{"formula": "Mn2TiS4", "sg": "C2/m", "case": "at 300 K", "xc": "r2SCAN", "κ_L along a [W/(m·K)]": 2.2, "LTC along the b-axis [W/(m·K)]": 3.4, "lattice thermal conductivity along [001] [W/(m·K)]": 2.1}
{"formula": "Sr2Sn(Se4)(OH)6·6H2O", "sg": "P-1, triclinic", "case": "n-type conduction", "xc": "r²SCAN+SOC", "remark": "The undoped crystal's own electrons and holes change the coefficient by 10 μV/K or more up to 10¹⁹ per cm³ at 900 K, and the second set's often at heavier doping and lower temperature too. Those values hang on the gap, and on giving electrons and holes the same relaxation time. r2SCAN usually makes a gap too narrow. HSE06 gives these bands a gap of 1.45 eV", "highest power factor normalised by the relaxation time at room temperature [×10¹⁰ W/(m K² s)]": 8.7, "highest power factor normalised by the relaxation time at 600 K [×10¹⁰ W/(m K² s)]": 19, "highest power factor normalised by the relaxation time at 900 K [×10¹⁰ W/(m K² s)]": 28}
{"formula": "CoInCr4Se8", "sg": "F-43m", "case": "at 300 K", "xc": "r2SCAN", "phonon frequency below which 50% of the heat is carried [1/cm]": 41, "phonon frequency below which 90% of the heat is carried [1/cm]": 127}
{"formula": "Zr2TiNi4Sb4", "sg": "I-42m, tetragonal", "xc": "r2SCAN", "stiffness matrix element C11 [GPa]": 219, "stiffness matrix element C12 [GPa]": 70.4, "stiffness matrix element C13 [GPa]": 68.6, "stiffness matrix element C33 [GPa]": 220, "stiffness matrix element C44 [GPa]": 62.6, "stiffness matrix element C66 [GPa]": 69.4}
{"formula": "NdPdGe2", "sg": "Cmcm, orthorhombic", "xc": "r2SCAN", "resistivity temperature coefficient α at room temperature [% per K]": 0.35, "electrical resistivity at 77 K [μΩ-cm]": 6.0, "resistivity of a 8 nm nanowire along the most favorable of the three axes at room temperature [μΩ-cm]": 39, "current-weighted carrier mean free path ℓ (300 K) [nm]": 5.9, "Drude relaxation time at room temperature [fs]": 7.6, "electronic thermal conductivity from the Wiedemann–Franz law at room temperature [W/(m·K)]": 24}
{"formula": "HgIn4P4S", "sg": "R3m, rhombohedral", "case": "at a temperature of 600 K", "xc": "r²SCAN+rVV10", "κ_L along a [W/(m·K)]": 2.6, "LTC along the b-axis [W/(m·K)]": 2.6, "lattice thermal conductivity along [001] [W/(m·K)]": 0.73}
{"formula": "YZn5", "sg": "P6/mmm, hexagonal", "xc": "r2SCAN", "root-mean-square displacement of Y along one axis at 298 K [angstrom]": 0.092, "root-mean-square displacement of Zn along one axis at 298 K [angstrom]": 0.097}
{"formula": "FeSi-type RuSi", "sg": "P213, cubic", "case": "n-type conduction", "xc": "r²SCAN+SOC", "remark": "The undoped crystal's own electrons and holes change the coefficient by 10 μV/K or more up to 10¹⁹ per cm³ at 300 K, up to 10²¹ at 600 K and up to 10²¹ at 900 K, and the second set's often at heavier doping and lower temperature too. Those values hang on the gap, and on giving electrons and holes the same relaxation time. HSE06 gives these bands a gap of 0.64 eV", "highest power factor normalised by the relaxation time at room temperature [×10¹⁰ W/(m K² s)]": 62, "highest power factor normalised by the relaxation time at 600 K [×10¹⁰ W/(m K² s)]": 82, "highest power factor normalised by the relaxation time at 900 K [×10¹⁰ W/(m K² s)]": 55}
{"formula": "BaLa2TiN4", "sg": "Cmcm", "case": "electrons", "xc": "HSE06+SOC", "Seebeck coefficient at 600 K and a carrier concentration of 1e+18 cm⁻³ [μV/K]": -595, "Seebeck coefficient at 600 K and a carrier concentration of 1e+19 cm⁻³ [μV/K]": -398, "Seebeck coefficient at 600 K and a carrier concentration of 1e+20 cm⁻³ [μV/K]": -210, "Seebeck coefficient at 600 K and a carrier concentration of 1e+21 cm⁻³ [μV/K]": -62}
{"formula": "InBF4", "sg": "Pnma, orthorhombic", "case": "n-type conduction", "xc": "r²SCAN+SOC", "highest power factor normalised by the relaxation time at room temperature [×10¹⁰ W/(m K² s)]": 7.6, "highest power factor normalised by the relaxation time at 600 K [×10¹⁰ W/(m K² s)]": 23, "highest power factor normalised by the relaxation time at 900 K [×10¹⁰ W/(m K² s)]": 38}
{"formula": "ErCoC2", "sg": "Amm2, orthorhombic", "xc": "r2SCAN", "dν/dP of the highest-wavenumber mode [cm-1/GPa]": 3.4, "γ_i of the highest-frequency mode": 0.46, "lowest mode Grüneisen constant from 50 cm-1 upwards": 0.46, "bulk modulus of elasticity [GPa]": 177}
{"formula": "ordered Mg0.2Cd0.8Te", "sg": "I-4m2, tetragonal", "xc": "r²SCAN+rVV10", "dν/dP of the highest-wavenumber mode [cm-1/GPa]": 7.5, "γ_i of the highest-frequency mode": 1.15, "lowest mode Grüneisen constant from 50 cm-1 upwards": 1.15, "bulk modulus of elasticity [GPa]": 42}
{"formula": "MgCoCr4O8", "sg": "F-43m", "xc": "r²SCAN+U and HSE06", "remark": "signs depend on the cell's orientation", "e14 coefficient [C m⁻²]": -0.13}
{"formula": "AgInAl4Se8", "sg": "C2, monoclinic", "xc": "r²SCAN+rVV10 and r²SCAN", "remark": "signs depend on the cell's orientation", "e14 coefficient [C m⁻²]": -0.06, "e16 coefficient [C m⁻²]": 0.17, "e21 coefficient [C m⁻²]": 0.16, "e22 coefficient [C m⁻²]": -0.09, "e23 coefficient [C m⁻²]": -0.15, "e25 coefficient [C m⁻²]": -0.05}
{"formula": "Sr2Sn3O8", "sg": "P63mc", "xc": "r2SCAN", "largest linear electro-optic coefficient [pm/V]": 1.88, "max. electro-optic FOM (n³r) [pm/V]": 9.81, "maximum electro-optic figure of merit n³r/ε (ε along the field) [pm/V]": 1.34}
{"formula": "C40 TaGe2", "xc": "PBEsol+SOC", "energy of the highest-frequency phonon mode [meV]": 33}